Calculated properties

Calculations on Hf4Ta2PbB8Bi in Imm2 with r²SCAN yield a formation energy of -0.77 eV per atom.

In the lab, AsLaO4 (P21/c) shows a formation enthalpy of -1556.9 kJ/mol (298 K). Calculations on monazite-type AsLaO4 with r²SCAN yield a formation energy of -2.61 eV per atom.

With r²SCAN, we obtain for Mo2O6V in P42/mnm, No. 136 a formation energy of -2.27 eV per atom.

With r²SCAN+rVV10, we obtain for Ca7K2 in P-3m1, No. 164 a formation energy of 0.04 eV per atom.

With r²SCAN, we obtain for AgAuGa4Li2O8 in P2/m, No. 10 a formation energy of -1.78 eV per atom.

With HSEsol, we obtain for F2MoO4Sn in P-1, No. 2 a formation energy of -2.08 eV per atom.

Calculations on As4HgSi2Zn in I-4, No. 82 with r²SCAN yield a formation energy of -0.15 eV per atom.

With r²SCAN, we obtain for La2Si3 in Imm2, No. 44 a formation energy of -0.70 eV per atom.

With r²SCAN+rVV10, we obtain for Sr2CdAs2 in Cmc21 a formation energy of -1.15 eV per atom.

With r²SCAN, we obtain for Al2LiNi in P63/mmc, No. 194 a formation energy of -0.35 eV per atom.

Calculations on AuMnTe4 in P21/c, No. 14 with r²SCAN yield a formation energy of -0.18 eV per atom.

Calculations on C26Lu6Zr21 in Fm-3m, No. 225 with r²SCAN yield a formation energy of -0.88 eV per atom.

With optB86b-vdW, we obtain for Cs2Li4O3 in I4/mmm, No. 139 a formation energy of -1.67 eV per atom.

Calculations on Be3LaN3 in Pm-3n, No. 223 with r²SCAN yield a formation energy of -1.18 eV per atom.

With r²SCAN, we obtain for Zr2FeCo5B2 in P4/mbm a formation energy of -0.39 eV per atom.

Calculations on SrGa4O7 in C2/c with r²SCAN yield a formation energy of -2.30 eV per atom.

With r²SCAN, we obtain for AuVO3 in Pnma a formation energy of -1.66 eV per atom.

With HSEsol, we obtain for Zn30OTe23S6 in P1 a formation energy of -0.64 eV per atom.

Calculations on Mg2In2SeS4 in P-3m1 with r²SCAN+rVV10 yield a formation energy of -1.12 eV per atom.

With r²SCAN, we obtain for AuLiMg in F-43m, No. 216 a formation energy of -0.38 eV per atom.

Calculations on BaO4SiSr in Pnma, No. 62 with r²SCAN yield a formation energy of -3.29 eV per atom.

Calculations on Ge15Ni16Te in Pm, No. 6 with r²SCAN yield a formation energy of -0.23 eV per atom.

Calculations on CLu2 in R-3m, No. 166 with r²SCAN+D4 yield a formation energy of -0.49 eV per atom.

Calculations on B12KSc8 in Pmma, No. 51 with r²SCAN+rVV10 yield a formation energy of -0.71 eV per atom.